Computed values

crystal & space group & system & method & outward relaxation of surface Te atoms relative to the slab center [Å] \\
\hline
TiAsTe(0 1 1) slab & Immm, #71 & terminated by Te over As & DFT-r2SCAN & 0.37 \\